monoclinic KB3H8 (P21/m, No. 11), Zn incorporated on the B sublattice (4-fold site), 8.33% Zn by evGW0@r²SCAN → computed widest gap near the Fermi level 4.229 eV, computed gap between filled and empty levels 4.084 eV
chalcostibite CuSbS2 by HSE06 → computed widest gap near the Fermi level 1.692 eV, computed gap between filled and empty levels 1.692 eV; vs experiment: band gap 1.5 eV (direct, p-type)